{"formula": "α-cristobalite SiO₂(101) with 4.9 single Si-OH groups per nm²", "case": "reaction O-Fe(iPr-amd)* + H2 → O-FeH* + HiPr-amd (co-reactant's ligand exchange; following O-H* + Fe(iPr-amd)2 → O-Fe(iPr-amd)* + HiPr-amd; the grafted Fe is bonded to one O and one OH of the surface; iPr-amd = N,N'-diisopropylacetamidinato), periodic surface cell, 1.63 nm²", "xc": "r2SCAN+rVV10", "Bader charge on the reacting Fe atom in the transition state [e]": 1.32}